At the LDA level, tetragonal scandium orthotantalate (ScTaO₄) in I4̄m2, no. 119 (-0.75% uniaxial strain parallel to [001]) shows a frequency of the lowest Γ-point optical mode (negative values denote imaginary frequencies) of 112.3 cm-1.

At the r²SCAN level, HfZr2Pt3In3 in Amm2 shows a frequency of the lowest Γ-point optical mode (negative values denote imaginary frequencies) of 67.74 cm-1.

At the r2SCAN+D3(BJ)-ATM level, rhombohedral HgHfCl₆ in R3̄, no. 148 (+3% uniaxial strain parallel to [0001]) shows a frequency of the lowest Γ-point optical mode (negative values denote imaginary frequencies) of 46.39 cm-1, a ⟨ε∞⟩ of 4.133, an orientationally averaged refractive index in the long-wavelength limit of 2.033 and an optical birefringence (extraordinary minus ordinary) of 0.075.

At the rVV10 level, trigonal Hf₂PtSe₆ in P3̄m1, no. 164 (fixed Hf₂PtS₆ cell) shows a frequency of the lowest Γ-point optical mode (negative values denote imaginary frequencies) of 33.32 cm-1.

According to r²SCAN, orthorhombic zirconium oxide (ZrO₂) in Pca2₁, no. 29 ([001], [010] shear strain component = +3.6%) has a frequency of the lowest Γ-point optical mode (negative values denote imaginary frequencies) of 115.6 cm-1, a ⟨ε∞⟩ of 5.041 and an orientationally averaged refractive index in the long-wavelength limit of 2.245. As measured, unstrained ZrO2 (phase not stated) has an electronic permittivity of 4.8 (from refractive index squared) and a refractive index of 2.1 (at 633 nm).

At the PBEsol level, tetragonal HfAg₂ in P4/nmm, no. 129 shows a frequency of the lowest Γ-point optical mode (negative values denote imaginary frequencies) of 67.88 cm-1.

At the PBEsol level, monoclinic Fr₂Tl₂I₃Br in Pm, no. 6 (+2% [001] uniaxial strain, lateral dimensions fixed) shows a frequency of the lowest Γ-point optical mode (negative values denote imaginary frequencies) of 14.14 cm-1.

According to r2SCAN+D3(BJ), cubic calcium fluorotitanate (CaTiF₆) in Fm3̄m, no. 225 has a frequency of the lowest Γ-point optical mode (negative values denote imaginary frequencies) of -29.45 cm-1, a ⟨ε∞⟩ of 2.054, an orientationally averaged refractive index in the long-wavelength limit of 1.433 and an optical birefringence (extraordinary minus ordinary) of 0.000.